DFT results

Task: estimate the PW91 result for TaZrC2 (I41/amd) (remark: doubtful: it includes the strain energy of another functional's geometry).
Answer: formation enthalpy -0.85 eV atom⁻¹

Task: estimate the DFT (PBEsol) result for rock salt BaO (Fm-3m, No. 225).
Answer: Hill shear modulus 37.71 GPa, Young's modulus (Voigt–Reuss–Hill average) 97.52 GPa, elastic stiffness constant C11 136.8 GPa, elastic stiffness constant C12 49.37 GPa, elastic stiffness constant C44 34.18 GPa and maximum zone-centre vibrational frequency of the computational cell 168.2 cm-1
In the lab, it shows a shear modulus of 36.79 GPa (rock salt, 296 K, adiabatic, Hill average of single-crystal constants, ultrasonic pulse), a C11 of 125.7 GPa (single crystal, 293 K, ultrasonic), a C12 of 48.1 GPa (single crystal, 293 K, ultrasonic) and a C44 of 35.5 GPa (single crystal, 293 K, ultrasonic).

Task: estimate the DFT (PBE) result for FeAg (P4/mmm, No. 123).
Answer: magnetic moment 1.43 Bohr magnetons per atom

Task: estimate the DFT (PBEsol) result for half-Heusler LiCdN.
Answer: formation enthalpy -0.03 eV atom⁻¹